First-principles data

Compound, Case, Theory, Remark, Result
[VO(C2H6O7P2)(H2O)3] (solvent: water), "distorted octahedral, doublet, ligand bound by 2 phosphoryl O, protonated at alcohol O and phosphoryl O ×2; ligand, in any protonation state: 1-hydroxyethane-1,1-diphosphonate", B3LYP-D4/C-PCM with no outer waters, -, highest harmonic wavenumber 3808 cm-1
"In-Ga-Zn oxide (amorphous, 4:1:1 metal atomic ratio)", "O atom (bonded to 4 In; 3.52 Å from the defect) at an O vacancy with one H 4.0 Å away (charge -1; as H on metal; the missing O was bonded to 4 In; the metals nearest to the vacant site are In at 1.7 Å, In at 1.9 Å, In at 2.0 Å, Zn at 3.7 Å and Ga at 3.8 Å)", r²SCAN, "such values missed their lab check; a learned potential made the glass; metals trap two of the electrons, and in HSE06 such forms are almost never as stable as charge +1", quadrupole coupling C_Q of ¹⁷O 2.56 MHz; field-gradient asymmetry η 0.67
α-alumina, "nickel at an interstitial site (Ni_i), charge -1, spin 1/2, about C1 symmetry, nucleus: O with 3 Al at 1.82 to 1.90 Å and 1 Ni at 1.97 Å, 1.97 Å from the atom with the most spin", r2SCAN on HSE06 geometries, this charge is never the stable one; in a test radical the isotropic part was over 25% off the all-electron value, isotropic ¹⁷O hyperfine coupling a -173 MHz; axial ¹⁷O hyperfine coupling b (A∥ = a + 2b) -20.2 MHz
"amorphous HfO2 with 6.7 OH per 100 Å², then with 1.7 OH per 100 Å² replaced by Cl", "recoil ejection of Hf from the surface, surface-normal outward recoil, Hf with 6 Hf-O / 1 Hf-Cl bonds to the surface, 3.57 Å below the topmost atom, lateral cell 1.19 nm², 0 K", r²SCAN, a learned potential made the glass; on a coarse k-mesh that may miss the band edges, computed band gap of the slab (before the kick) 4.38 eV